{"compound": "InP (F-43m) with Mn replacing 3.12% of the In atoms (6.1×10²⁰ cm⁻³)", "system": "periodic array of neutral dopants, at the undoped r2SCAN+rVV10 lattice, site symmetry -43m, no spin-orbit coupling", "method": "r2SCAN meta-GGA", "remark": "not checked against measurements", "EV − EF (undoped host with the same number of holes in jellium) [eV]": 0.175}
{"compound": "orthorhombic-phase (100) Hf0.5Zr0.5O2 on top of a-SiO2", "system": "O atom (bonded to 2 Hf at 2.14 to 2.30 Å and 2 Zr at 2.21 to 2.33 Å; 4.6 Å from the defect's centre; 2.3 Å into the orthorhombic Hf0.5Zr0.5O2 from the interface) at an O vacancy (charge 0; 1.9 Å into the amorphous SiO2 from the interface) in a stack", "method": "HSE06 ΔSCF", "remark": "atoms' shifts narrowly missed their lab check; one small model of the interface; the alloy is an ordered stand-in", "defect-induced shift in the O 1s binding energy of the same atom [eV]": 0.00}